Calculated properties

At the HSE level, STGS in P321, no. 150 shows a magnetic moment per atom of 0.0 Bohr magnetons per atom.

At the r²SCAN level, Dion–Jacobson RbSr₂Nb₃O₁₀ shows a magnetic moment per atom of 0.0 Bohr magnetons per atom.

According to r²SCAN, ScNiGa₂ in Cmcm, no. 63 has a magnetic moment per atom of 0.0 Bohr magnetons per atom.

At the GGA-PBEsol level, Ba8In2Ga in C2/m shows a magnetic moment per atom of 0.0 Bohr magnetons per atom.

According to B3LYP, cubic potassium niobate has a magnetic moment per atom of 0.0 Bohr magnetons per atom.

According to r²SCAN+rVV10, Dy₃CuSiS₇ in P6₃, no. 173 (remark: 4f moments left out) has a magnetic moment per atom of 0.0 Bohr magnetons per atom.

According to HSE, AgCuZnGeTe₄ in I-4, no. 82 has a magnetic moment per atom of 0.0 Bohr magnetons per atom.

At the r²SCAN+rVV10 level, Ti₄As₃ in I-43d, no. 220 shows a magnetic moment per atom of 0.0 Bohr magnetons per atom.